DFT results

When the reaction RuCpEt(CO)2 → Ru(C5H5)(CO)2* + Et* (RuCpEt(CO)2 = dicarbonyl(cyclopentadienyl)(ethyl)ruthenium) on bare TiN(100) (1.16 nm² cell, gas at 10 Pa) is calculated with transition-state theory on r2SCAN+rVV10 (remark: this method missed its lab check on sticking probabilities; a structure isn't fully relaxed), the log10 of the site-normalised net rate (s⁻¹) at 150 °C, parallel reactions not considered is -1.7, the log10 of the site-normalised net rate (s⁻¹) at 250 °C, parallel reactions not considered is 1.5, the log10 of the site-normalised net rate (s⁻¹) at 350 °C, parallel reactions not considered is 2.3 and the log10 of the site-normalised net rate (s⁻¹) at 450 °C, parallel reactions not considered is 1.8.
We ran HSE06-D3(BJ)//r2SCAN+rVV10 on the reaction Mo(CO)6 → Mo(CO)5* + CO on bare noncrystalline HfO2 (1.19 nm² cell) (remark: not checked against measurements; one patch of a glass that a learned potential made) and found that its energy of the adsorbed products relative to the separated reactants is -0.87 eV, its energy of the separated products relative to the separated reactants is -0.57 eV and its energy of desorption of the volatile product is 0.30 eV.
When the reaction Hf(NMe2)4 → C8H23HfN4* + H* (by C-H scission, on the surface's metal atoms; Hf(NMe2)4 = tetrakis(dimethylamido)hafnium) at a full inhibitor layer of (dimethylamino)trimethylsilane (bound by SiMe3(NMe2) → SiC3H9* + C2H6N*; 1.1 per nm²) on Mo(110), with half a layer of O in threefold hollows (2×1) (1.82 nm² cell) is calculated with r2SCAN+rVV10 (remark: the inhibitors move aside, over an unknown barrier), the q_Bader of the reacting Mo atom at the transition state is 0.69 e, the q_Bader of the reacting C atom at the transition state is 0.29 e and the q_Bader of the reacting H atom at the transition state is -0.26 e.
We ran HSE06-D3(BJ)//r2SCAN+rVV10 on the reaction O-H* + HfCp(NMe2)3 → O-Hf(C5H5)(NMe2)2* + HNMe2 (HfCp(NMe2)3 = (cyclopentadienyl)tris(dimethylamido)hafnium) at a full inhibitor layer of (dimethylamino)dimethyl(octyl)silane (bound by SiMe2(nOct)(NMe2) + H* → SiC10H23* + C2H7N; 2.8 per nm²), less one molecule per cell, on amorphous SiO2 with 4.1 OH per nm² (1.45 nm² cell) (remark: not checked against measurements; an unconfirmed saddle; one patch of a glass that a learned potential made; the reference layer relaxed to a lower form; the slab has a lower form) and found that its apparent activation energy relative to the separated reactants is 0.26 eV, its ΔE‡ (from the adsorbed state) is 1.16 eV and its ΔETS = ETS(with inhibitor) − ETS(without inhibitor), best site on each surface is 1.93 eV.